Q: What does optB88-vdW give for a neutral hafnium vacancy in TaZr2HfN4 in P3m1, No. 156 (32-site supercell)?
A: The density of states within about 0.4 eV of the Fermi level is 0.249 states/eV per atom.

Task: estimate the DFT-HSE06 result for Al3IrSc4 in Pmmm, No. 47.
Answer: density of states within about 0.4 eV of the Fermi level 0.264 states/eV per atom

Task: estimate the DFT-r2SCAN result for iridium on the platinum site (4-fold site) in CuPt3Y2Ge4 in C222, No. 21 (1 in every 9 substituted).
Answer: density of states within about 0.4 eV of the Fermi level 0.424 states/eV per atom

Q: What does MS2 give for platinum on the calcium site in infinite-layer CuCaO2 (1 in every 8 substituted)?
A: The density of states within about 0.4 eV of the Fermi level is 0.262 states/eV per atom.